DFT results

Calculations on the Al_Hf–N_O complex in ordered Hf0.5Zr0.5O2 in Pc (polar orthorhombic phase, Hf and Zr in alternate (001) planes, charge +1, spin 1/2, on the O site with 2 Hf and 1 Zr at a mean 2.11 Å, about C1 symmetry, nucleus: Zr with 6 O at 2.03 to 2.22 Å and 1 N at 2.36 Å, 2.36 Å from the atom with the most spin) with HSE06 hybrid DFT (remark: the isotropic part is numerically unsure by about 3 MHz; the isotropic part lacks core polarization) yield a ⁹¹Zr Fermi contact term A_iso of 8.51 MHz.